Computed values

Within r2SCAN+SOC, monoclinic Pd7Sn3 (space group C2/m) is found to have a calculated band gap of 0.00 eV.
NbIrGe (space group P-42m) was studied in PBEsol, where its K0 equals 190 GPa.